DFT results

Formula & Space group & Theory & Result \\
\hline
rhombohedral F$_6$HgPd & R$\bar{3}$ & PET-OMat-S (machine-learned potential) & elastic modulus C$_{44}$ 19.54 GPa; VRH Poisson's ratio 0.299; polycrystalline longitudinal elastic wave velocity v$_l$ 2.504 km/s; S-wave velocity of the polycrystalline material 1.341 km/s; elastic Debye temperature θ$_D$ 180.7 K \\
rhombohedral CSi$_7$Sn$_8$ & R3m & PET-OMAD-S (machine-learned potential) & elastic modulus C$_{44}$ 21.08 GPa; VRH Poisson's ratio 0.312; theoretical Vickers hardness (H$_v$, empirical model) 3.960 GPa; polycrystalline longitudinal elastic wave velocity v$_l$ 4.500 km/s; S-wave velocity of the polycrystalline material 2.353 km/s; elastic Debye temperature θ$_D$ 266.7 K \\